First-principles data

Task: estimate the r2SCAN meta-GGA result for the 14 O atoms (those within 4 Å of the defect) at interstitial H (charge -1; as H on metal; nearest metals Zn at 1.7 Å, In at 1.8 Å, Zn at 2.9 Å, Ga at 3.2 Å and In at 3.4 Å) in amorphous InGaZnO4 (cooled at 270 K/ps) (remark: not checked against measurements; a learned potential made the glass; usually not the lowest form at this charge; includes a lasting rearrangement of the glass; without the cell's charged background, about 0.2 eV higher per unit of positive charge).
Answer: mean initial-state O 1s binding-energy shift (relative to the same atoms without the defect) -0.04 eV